Calculated properties

crystal; symmetry; system; method; remark; result
(101) surface of low cristobalite (SiO₂) carrying 2.4 Me3SiO and 2.4 OH groups per nm²; -; band of the antisymmetric Si-O stretch of O bonded to two Si (one mode per cell) at the reacting site after the step O-H* + SiMe3(NMe2) → O-SiMe3* + HNMe2, 1.6 nm² surface cell; r2SCAN+rVV10; "such values missed their lab check in r2SCAN+rVV10; one of several forms of this termination; the product may have lower forms"; "harmonic frequency ω 1077 cm^-1; ω_harm (D in place of H) 1078 cm^-1"
ZB GaAs; -; vacancy–Be complex (VAs–BeGa), charge 0, Cs symmetry, local vibrational mode: the 2nd highest of 3, mainly a stretch of As-Be; DFT-r2SCAN; -; "harmonic frequency ω 558 cm^-1; harmonic vibrational frequency (64-site supercell, single k-point) 570 cm^-1"
θ-Al₂O₃; C2/m; vacancy–N complex (VAl–NO), charge +4, at a 3-fold site of O, Cs symmetry, local vibrational mode: the highest of 3; RPBE at r2SCAN's lattice; "its lab check passed, but had no case like this; the structure may be metastable in r2SCAN"; harmonic vibrational frequency (100-site supercell, single k-point) 1371 cm^-1
Ru(0001), with a quarter layer of O in hcp hollows (2×2); -; "band of the rock of CH3 bonded to Al (mixed with the rock of CH3 bonded to Al and Ru; the lower in wavenumber of 2 such; one mode per cell) at the reacting site after the step AlMe3 → AlMe2* + Me*, 1.0 nm² cell"; DFT-PBEsol; "such values missed their lab check in r2SCAN+rVV10; the product may have lower forms"; harmonic frequency ω 640 cm^-1